[PET-OMAD-S (machine-learned potential)] AgW₂ (Fmmm, orthorhombic) (remark: without LO-TO splitting): highest-frequency Γ mode without LO–TO splitting = 182 cm^-1
[MACE-MPA-0 (machine-learned potential)] MgNOY (P4/mmm, tetragonal) (remark: without LO-TO splitting): highest-frequency Γ mode without LO–TO splitting = 510 cm^-1
[DFT (r2SCAN)] GaNb₂P (R3̄m, rhombohedral), in the unit cell of Zr₂GaP (remark: without LO-TO splitting): highest-frequency Γ mode without LO–TO splitting = 352 cm^-1
[MACE-MPA-0 (machine-learned potential)] RuZn₂ (P4/mmm, tetragonal) (remark: without LO-TO splitting): highest-frequency Γ mode without LO–TO splitting = 268 cm^-1
[PET-OMAD-S (machine-learned potential)] Rb2NaCaF6 (Fm-3m), at 3 GPa (remark: without LO-TO splitting): highest-frequency Γ mode without LO–TO splitting = 453 cm^-1
[hybrid DFT (HSE06)] antiperovskite Mn₃NZn (Pm3̄m, cubic) (remark: without LO-TO splitting): highest-frequency Γ mode without LO–TO splitting = 599 cm^-1
[HSEsol] Sr2RuGa (R3m), at 4.5 GPa (remark: without LO-TO splitting): highest-frequency Γ mode without LO–TO splitting = 278 cm^-1
[rVV10] Ga₃InSeTe₃ (P3m1, trigonal), ε_biax = -1.5% in the (0001) plane (remark: without LO-TO splitting): highest-frequency Γ mode without LO–TO splitting = 271 cm^-1
[DFT (r2SCAN)] Cs₄F₅In (I4, tetragonal) (remark: without LO-TO splitting): highest-frequency Γ mode without LO–TO splitting = 333 cm^-1
[DFT-PBEsol] CaPd2P4 (I4/mmm), on the lattice of BaPd2P4 (remark: without LO-TO splitting): highest-frequency Γ mode without LO–TO splitting = 506 cm^-1
[vdW-DF-C09] RuO4 (I-42m), at 3 GPa (remark: without LO-TO splitting): highest-frequency Γ mode without LO–TO splitting = 959 cm^-1
[DFT (r2SCAN)] NiCrF6 (R-3) (remark: without LO-TO splitting): highest-frequency Γ mode without LO–TO splitting = 579 cm^-1
[rev-vdW-DF2] ZnTl2SiP4 (I-42m) (remark: without LO-TO splitting): highest-frequency Γ mode without LO–TO splitting = 427 cm^-1
[r2SCAN+D3(BJ)] CdSnGeZnO4 (Pm) (remark: without LO-TO splitting): highest-frequency Γ mode without LO–TO splitting = 620 cm^-1
[DFT-PBEsol] PtTa₅ (C2/m, monoclinic), biaxially strained by +1.5% in the (100) plane, cell otherwise fixed (remark: without LO-TO splitting): highest-frequency Γ mode without LO–TO splitting = 177 cm^-1
[DFT-PBEsol] La₂NiSb (Amm2, orthorhombic), in the unit cell of Sc₂NiSb (remark: without LO-TO splitting): highest-frequency Γ mode without LO–TO splitting = 307 cm^-1
[SevenNet-l3i5 (machine-learned potential)] As₄GaSb₃ (P3̄m1, trigonal), in the unit cell of GaAl₃As₄ (remark: without LO-TO splitting): highest-frequency Γ mode without LO–TO splitting = 243 cm^-1
[MACE-MPA-0 (machine-learned potential)] C₂N₄NbV₅ (Amm2, orthorhombic) (remark: without LO-TO splitting): highest-frequency Γ mode without LO–TO splitting = 670 cm^-1
[DFT (r2SCAN)] Al₂As₃Ga₂Sb (Cmm2, orthorhombic) (remark: without LO-TO splitting): highest-frequency Γ mode without LO–TO splitting = 366 cm^-1
[DFT (r2SCAN)] F₆Ra₂Zn (P3̄m1, trigonal) (remark: without LO-TO splitting): highest-frequency Γ mode without LO–TO splitting = 433 cm^-1
[DFT (r2SCAN)] Br₂CdClNa (P2₁/m, monoclinic) (remark: without LO-TO splitting): highest-frequency Γ mode without LO–TO splitting = 239 cm^-1
[hybrid DFT (HSE06)] ThCr2Si2-type As₂BaRh₂ (remark: without LO-TO splitting): highest-frequency Γ mode without LO–TO splitting = 257 cm^-1
[DFT-PBEsol] ClF₃PdRb₂ (Amm2, orthorhombic) (remark: without LO-TO splitting): highest-frequency Γ mode without LO–TO splitting = 511 cm^-1
[optB86b-vdW] HBr phase III (Cmc21) (remark: without LO-TO splitting): highest-frequency Γ mode without LO–TO splitting = 2170 cm^-1